First-principles data

Q: What does r2SCAN+U give for CuF6FeRb2 (I4/mmm)?
A: The mass density is 4.65 g/cm3 and the energy above the lowest-energy combination of other phases is 23 meV atom⁻¹.

Q: What does r2SCAN give for KLaO4V (P4/nmm)?
A: The maximum local magnetic moment is 0.67 Bohr magnetons, the magnetization is 0.00 T and the energy change from FM to the most stable non-FM ordering is -71 meV per magnetic atom.